First-principles data

At the r2SCAN+SOC level, Sc2IrPt in P4/mmm (remark: doubtful) shows a DOS near EF (about ±0.2 eV) of 0.396 states/eV per atom.

According to vdW-DF2, a (100)-oriented tetragonal InAg8 surface in I4/mmm (film 4.3 angstroms in thickness) (remark: doubtful) has a DOS near EF (about ±0.2 eV) of 0.244 states/eV per atom.